Calculations on the (110) face of Sc-Zr-Rh compound Sc4ZrRh5 (space group P4/mmm, No. 123) (4.5 Å film) with r2SCAN (remark: doubtful) yield a D(E) averaged from about 0.2 eV below to about 0.2 eV above E_F of 0.603 states/eV per atom.
Calculations on a neutral B vacancy (site 2 of 2) in MgTa3B8 (space group P6/mmm) (48-atom cell) with OFR2 yield a D(E) averaged from about 0.4 eV below to about 0.4 eV above E_F of 0.234 states/eV per atom.
Calculations on a neutral La-on-Ba antisite (La_Ba) (12-fold site) in barium lanthanum iron oxide (Ba3LaFe2O9) (space group P-3m1, No. 164) (30-atom cell) with N12 yield a spin polarisation near the Fermi level of -91.40 %, a total magnetization of the cell of 8.999 Bohr magnetons and a largest local spin magnetic moment μ_spin of 1.797 Bohr magnetons.
With rSCAN, we obtain for Si-site Cd (Cd_Si) in β-MoSi2 (space group P6_222, No. 180) (1 in 18) a theoretical occupied-unoccupied gap of 0.000 eV.
Calculations on InGeGaTe3 (space group Fmm2, No. 42) with PBEsol yield a theoretical band gap E_g of 0.00 eV.
With OFR2, we obtain for Ti-site Ag (Ag_Ti) in Ti-Cr compound TiCr2 (space group Fd-3m, No. 227) (1 in 8) a ΔE_sub of 2.34 eV.
With HSE06, we obtain for I substituting for Se (site 2 of 2) in Zn4SSeTe2 (space group R3m) (1 in 6) a ΔE_sub of 2.13 eV.
With MS0, we obtain for a neutral Sn-on-Ti antisite (Sn_Ti) in tungsten titanium tin sulfide (WTi2SnS8) (space group C2/m, No. 12) (36-atom cell) a D(E) averaged from about 0.4 eV below to about 0.4 eV above E_F of 0.310 states/eV per atom.
Calculations on O-site N (N_O) (2-fold site) in palladium mercury rhodium oxide (PdHgRh2O6) (space group Cmmm, No. 65) (1 in 18) with r2SCAN yield an a of 7.168 Å, a cell parameter along the b axis of 10.51 Å, a lattice parameter c of 3.070 Å, an average distance from the dopant site to its 2 nearest neighbors of 1.772 Å and a relative variation of the volume per atom of 0.306 %.
Calculations on InBiS (space group C2/m) with HSE06+D3 yield a V/N of 31.1 Å3/atom.
With HSE06, we obtain for Se-site Sb (Sb_Se) (site 1 of 2) in a sheet of Zr3S2Se4 (1 in 12) a WF of 5.51 eV.
Calculations on the (11-20) face of In4P2AsSb (space group P3m1, No. 156) (6.4 Å film) with HISS yield a theoretical E_g (direct) of 1.648 eV.
Calculations on Sn3Si6C (space group Imm2, No. 44) with r2SCAN+D3(BJ) yield a D(E) averaged from about 0.2 eV below to about 0.2 eV above E_F of 0.119 states/eV per atom.
With PBEsol, we obtain for the Mn-Ni-Zn compound MnNi3Zn2 (space group P-3m1, No. 164) an a of 4.021 Å, a lattice parameter c of 9.855 Å, a crystal density of 8.707 g/cm3, an avg. NN distance r_NN of 2.454 Å and a shortest interatomic distance of 2.443 Å.
Calculations on the (110) face of Hf-Nb-In compound HfNbIn (space group I4mm, No. 107) (12.5 Å film) with HSE06 yield a theoretical band gap E_g of 0.00 eV.
With SCAN+rVV10, we obtain for the Ba-Ir-Pd-In compound Ba2IrPdIn4 (space group Amm2, No. 38) a D(E) averaged from about 0.2 eV below to about 0.2 eV above E_F of 0.440 states/eV per atom.
With PBEsol, we obtain for the (11-20) face of Ir-Pd-Ni compound Ir2PdNi (space group R-3m, No. 166) (6.7 Å film) a γ_surf of 2.77 J m⁻².
Calculations on the (100) face of La-Ag-Cu compound La2AgCu (space group Pmn2_1, No. 31) (7.0 Å film) with SevenNet-0 (machine-learned potential) yield a γ_surf of 0.63 J m⁻².
With HSE06, we obtain for Ag2MgGeSe4 (space group C2, No. 5) an energy at which optical absorption first reaches 10 per micrometre of 2.501 eV, a reflectivity at 589 nm of 24.58 %, an index of refraction at 589 nm of 2.941, an extinction coefficient at 589 nm of 0.258, an index of refraction at 193 nm of 2.502 and an extinction coefficient at 193 nm of 1.290.
Calculations on Sr-site K (K_Sr) (site 3 of 3) in delta-SrSiO3 (1 in 6) with r2SCAN yield a theoretical largest eigenvalue gap in the neighborhood of the Fermi level of 5.177 eV and a theoretical occupied-unoccupied gap of 0.000 eV.
With r2SCAN, we obtain for Y substituting for La (next to 3 As and 3 Se) in La8As4PSe3 (space group R-3m) (1 in 16) a D(E) averaged from about 0.4 eV below to about 0.4 eV above E_F of 0.344 states/eV per atom.
With optB88-vdW, we obtain for La2CoPtO6 (space group P21/c) (remark: doubtful: it includes the strain energy of another functional's geometry) a formation energy per atom of -2.41 eV/atom.
With PBEsol, we obtain for the (001) face of orthorhombic CaGeO3 perovskite (10.5 Å film) a conduction band minimum below the vacuum level of 4.46 eV.
With r2SCAN, we obtain for the neutral Ga vacancy (V_Ga) (next to 1 N) in Ga6NP5 (space group C222, No. 21) (24-atom cell) a greatest distance moved by any host atom of 0.381 Å.
Calculations on Cs2In2As2O (space group C2/m) with LDA yield a V/N of 27.8 Å3/atom.
With rev-vdW-DF2, we obtain for an atomically thin sheet of 1T-CrTe2 (2 layers) a total magnetic moment per atom of 0.82 μB per atom.
With PBEsol, we obtain for the (100) face of Ru-Co compound Ru2Co3 (space group C2/m, No. 12) (10.9 Å film) (remark: doubtful) a γ_surf of 3.23 J m⁻².
With PBEsol+D3, we obtain for Ca-site Cd (Cd_Ca) (4-fold site) in calcium tin fluoride (Ca3SnF2) (space group Cmcm, No. 63) (1 in 12) (remark: doubtful: it includes the strain energy of another functional's geometry) a ΔE_sub of 2.59 eV.
With BEEF-vdW, we obtain for the (100) face of barium magnesium phosphide (Ba2MgP2) (space group Cmc2_1, No. 36) (6.6 Å film) (remark: doubtful: the gap is so narrow that the bands may be crossed or inverted) a theoretical band gap E_g of 0.12 eV.
Calculations on vanadium silicide (V5Si3) (space group P6_3/mcm, No. 193) with PBEsol yield a D(E) averaged from about 0.4 eV below to about 0.4 eV above E_F of 0.937 states/eV per atom and a largest local spin magnetic moment μ_spin of 0.000 Bohr magnetons.
Calculations on Ti-site Co (Co_Ti) in alpha-AuTi (1 in 16) with BEEF-vdW (remark: doubtful: it includes the strain energy of another functional's geometry) yield a ΔE_sub of 1.42 eV.
With PBEsol, we obtain for the (010) surface of Cd3Hg2S4Te (space group Imm2) (8.5 Å film) a conduction band minimum below the vacuum level of 4.48 eV.